Computed values

| formula | symmetry | system | functional | remark | LTC at 300 K with the defect modelled solely by its mass difference ΔM [W m⁻¹ K⁻¹] |
|---|---|---|---|---|---|
| 3C-SiC | #216 | Ti atom occupying a C lattice site, charge +2, Ti relaxed off the site, like an interstitial beside a vacancy, no free-carrier scattering, 1e20 defects/cm³ | HSE06 (partly with r²SCAN force constants) + T-matrix and Boltzmann transport | the same calculation in r2SCAN missed its lab check on dopants that give free carriers; may not be converged in the phonon mesh; from a small supercell, whose images affect the defect strongly | 316 |